Simulation summary

Si6Se (Cmcm) was studied in r2SCAN, where its electronic permittivity by r2SCAN equals 10.29.

Ba3Hf2O7 (I4/mmm) was studied in r2SCAN, where its electronic permittivity by r2SCAN equals 4.16.

Within r2SCAN, Ga13BiAs12 (R3) is found to have an electronic permittivity by r2SCAN of 12.64.

When ZnInGaO4 (phase not stated) is measured, the electronic permittivity is 3.6. Within r2SCAN, ZnInGaO4 (indium gallium zinc oxide) (R3m) is found to have an electronic permittivity by r2SCAN of 4.08.

B10O9N4 (Amm2) was studied in r2SCAN, where its electronic permittivity by r2SCAN equals 2.51.

Zn4GeTe5 (I-4) was studied in r2SCAN, where its electronic permittivity by r2SCAN equals 9.16.

SrCu2O4 (I41/a) was studied in r2SCAN, where its electronic permittivity by r2SCAN equals 7.88.

Cd2I3 (P-3m1) was studied in r2SCAN, where its electronic permittivity by r2SCAN equals 4.94.